Simulation summary

HoNi5Ge3 (Pnma); r²SCAN; Fermi-level DOS projected onto Ho 5d orbitals (per eV per Ho atom): 0.51; Fermi-level DOS projected onto Ni 3d orbitals (per eV per Ni atom): 0.47; Fermi-level DOS projected onto Ge 4s orbitals (per eV per Ge atom): 0.021; Fermi-level DOS projected onto Ge 4p orbitals (per eV per Ge atom): 0.30
La2PdZn4Si3 (P-4m2); r²SCAN; interband ε_2 at 3 eV: 16; interband ε_2 at 5 eV: 8.6